First-principles data

The (111) face of half-Heusler IrTiAs was studied in r2SCAN+rVV10, where its semilocal ionisation energy equals 4.70 eV and its semilocal electron affinity equals 3.52 eV.